formula; space group; case; method; mean radial displacement of the defect's first coordination shell (positive outward) [Å]; maximum host-atom displacement Δr_max [Å]
In8N7As; #6; neutral missing nitrogen atom (site 2 of 7), 32-atom cell; DFT (r2SCAN); -0.034; 0.116